formula	space group	system	method	remark	result
LaAu2Li2	I4/mmm	-	TM	-	electronic DOS in a window of about ±0.2 eV centered on the Fermi energy 0.470 states/eV per atom
Ga5H9	#107	pressurized to 2 GPa	TASK	-	theoretical VBM–CBM gap 2.87 eV
PuAl3	#221	-	PBEsol	-	average volume per atom 18.6 Å3/atom
Rh2CoAgAl4	#166	-	PBEsol	-	electronic DOS in a window of about ±0.2 eV centered on the Fermi energy 0.525 states/eV per atom; C11 276.8 GPa; C12 149.7 GPa; C13 113.3 GPa; C33 272.0 GPa; C44 30.60 GPa
Ti3RuZn2	#123	-	MACE-MPA-0 (machine-learned potential)	without LO-TO splitting	maximum zone-center phonon frequency (no LO-TO splitting) 245 cm^-1
Fe7Sn7F34	#12	in the Fe7Pb7F34 lattice	PBEsol+SOC	-	total magnetic moment per atom 0.71 μB per atom
La2Pd4Pt2In	#12	-	PET-OMat-S (machine-learned potential)	-	lowest q = 0 optical phonon frequency ν_opt (minus sign if imaginary) 29.22 cm^-1
PtRu8	I4/mmm	-	r2SCAN	doubtful: two programs disagree under PBEsol	k at 589 nm 6.109; k at 193 nm 2.393
NbIrCuAl5	P3m1	-	rev-vdW-DF2	-	electronic DOS in a window of about ±0.2 eV centered on the Fermi energy 0.466 states/eV per atom
Zr4Co7Ge6	Im-3m	-	PBEsol	-	average volume per atom 13.8 Å3/atom
W3Pt2Ni	#123	-	LDA	without LO-TO splitting	maximum zone-center phonon frequency (no LO-TO splitting) 228 cm^-1
La2AgAs2O	#12	-	HSE06	-	average volume per atom 22.4 Å3/atom
HgPbS2	P-4m2	-	WC	-	conduction-band effective mass 0.27 m_e
TiNi3	R-3m	-	PBEsol	-	electronic DOS in a window of about ±0.4 eV centered on the Fermi energy 0.349 states/eV per atom; energy relative to the I4/mmm phase -60.08 meV atom⁻¹
Ti4NO	I41md	-	PET-OMat-S (machine-learned potential)	-	lowest q = 0 optical phonon frequency ν_opt (minus sign if imaginary) -56.64 cm^-1
Ni2IrPtCu2Al2	#115	-	PET-OMat-S (machine-learned potential)	-	average volume per atom 12.9 Å3/atom
Ta12RhAuSb2	#25	-	r2SCAN	-	electronic DOS in a window of about ±0.4 eV centered on the Fermi energy 0.761 states/eV per atom
LiTlO	P63mc	-	RPA@r2SCAN	-	energy relative to the Pmmn phase 89.53 meV atom⁻¹
CeAuGe	#186	(11-20) biaxial strain, ε = -2.4%	mBEEF	-	theoretical VBM–CBM gap 0.00 eV
Zr2PbP	#194	-	PET-OMat-S (machine-learned potential)	-	E_form -0.88 eV per atom
VCr2B4	Immm	-	RPA@PBEsol	doubtful: it includes the strain energy of another functional's geometry	E_form -0.59 eV per atom
Cs2BaCd2S4	C2/m	-	HSE06	-	length of lattice vector a 17.00 Å; b-axis length 4.399 Å; unit-cell parameter c 8.433 Å; mass density 4.258 g/cm^3; mean nearest-neighbor separation 2.837 Å; β (conventional cell) 110.7 deg
ZrNbNi2Si4	#99	-	revTPSS	-	electronic DOS in a window of about ±0.2 eV centered on the Fermi energy 0.704 states/eV per atom
CdPdPtGe2	#119	-	r2SCAN+SOC	-	E_form -0.21 eV per atom